Computed values

With DFT (PBE), we obtain for Ti3Si3S2O2 (space group #5) a Si-site bond distance averaged over the first neighbor shell of 2.440 Å. With DFT (PBE), we obtain for Ca2ZnO3 (space group Immm) (+2.4% biaxial strain in the (001) plane) an a-axis length of 3.373 Å, a unit-cell parameter b of 4.874 Å, a c of 9.674 Å, a crystallographic density Dx of 4.042 g cm⁻³, an average nearest-neighbour interatomic distance of 2.287 Å and a minimum distance from O to its nearest neighbors of 2.253 Å. With DFT (PBEsol), we obtain for Mn2IrCo (space group #12) (remark: not the ground state) a density of states within about 0.2 eV of the Fermi energy of 1.478 states/eV per atom, an average Fermi velocity of 2.760 10⁵ m/s, a near-EF spin polarization of -8.79 % and a highest spin moment of any atom of 0.447 μB. With DFT (PBEsol), we obtain for a nanosheet of LiGaTe2 (remark: doubtful) a vacuum work function of 5.24 eV. Calculations on rock-salt PbTe (+2.4% strain along [001], no Poisson relaxation) with DFT (PBE) yield a lowest optical phonon frequency at Γ (imaginary shown as negative) of -39.79 cm^-1. Calculations on NaLiS2 (space group #194) with rSCAN yield a hole eff. mass (directional harmonic avg.) of 0.965 mₑ. Calculations on PtAgCuAl (space group #47) (+2% (001) biaxial strain, out-of-plane dimension fixed) with DFT (PBEsol) yield an average nearest-neighbour interatomic distance of 2.688 Å, a minimum distance from Ag to its nearest neighbors of 2.688 Å and a largest Ag–ligand distance in the first coordination shell of 2.842 Å. With PBE+D3(BJ), we obtain for WMo3Se4Te4 (space group P3m1) an atomic volume of 21.8 Å³/atom. Calculations on TaFe2 (space group #227) with DFT (PBEsol) yield a lowest optical phonon frequency at Γ (imaginary shown as negative) of 133.6 cm^-1. Calculations on CoBi2GeO6 (space group #146) with DFT-LDA yield a net magnetization of 0.30 Bohr magnetons per atom. With revTPSS, we obtain for Bi2FeAlO6 (space group R3) (+0.8% biaxial strain in the (11-20) plane) (remark: doubtful) a me* of 6.08 mₑ. With DFT (PBEsol), we obtain for CaS (space group #225) (with the lattice vectors of SrS) an average nearest-neighbour interatomic distance of 2.988 Å and a mean Ca-site bond distance (CN = 6) of 2.988 Å. Calculations on CsSnI2Br perovskite (space group P4/mmm) (-2% uniaxial strain along [100]) with DFT-LDA yield a computed energy gap of 0.00 eV. Measurements on unstrained CsSnI2Br (phase not stated) find an optical gap of 1.37 eV (Tauc plot). With DFT (PBEsol), we obtain for LaSb2FeO6 (space group R3) (at 2.5 GPa) a highest spin moment of any atom of 3.896 μB. With rev-vdW-DF2, we obtain for W3MoSe4Te4 (space group #156) (biaxially strained by -1% in the (0001) plane) a computed energy gap of 0.32 eV. With PET-OMat-S (machine-learned potential), we obtain for ScNbPb4 (space group I422) an elastic constant C44 of 23.62 GPa.